PET-MAD-S 1.6 (machine-learned potential) gives neutral palladium on the tantalum site in Ta2PdSe6 in C2/m (27-atom simulation cell, with respect to the elemental phases) (remark: doubtful: it includes the strain energy of another functional's geometry) a formation energy of 3.38 eV.